| compound | space group | method | width of Eu²⁺'s emission band at 300 K [meV] |
|---|---|---|---|
| Li₄CaO₃ | No. 166 | a calculation of Eu²⁺'s light (r2SCAN+U ΔSCF and a learned potential's force constants) | 255 |